Calculated properties

Compound; Symmetry; System; Functional; Remark; M_tot(with vacancy) − M_tot(pristine) [μ_B]
tetragonal calcium titanium trioxide; -; neutral v_O center; r²SCAN; -; 0.00
monoclinic Bi₃SbSe₆; P2₁/m, monoclinic; neutral v_Se center; r2SCAN+D4; -; 0.00
pyrochlore yttrium iridate; -; neutral v_O center; r²SCAN; -; 0.11
ullmannite-type BiIrS; -; neutral v_Ir center; r²SCAN; -; 0.00
Nd3B2N4; Immm; neutral N vacancy; r²SCAN; 4f moments left out; 0.00
tetragonal Y₄Ge₂N; I4/mmm, tetragonal; neutral v_N center; r²SCAN; -; 0.00
tetragonal MgHf₃N₄; I4/mmm, tetragonal; neutral v_N center; r²SCAN; -; 0.00
tetragonal CuBe₂GaTe₄; I4̄2m, tetragonal; neutral v_Cu center; r²SCAN; -; 0.00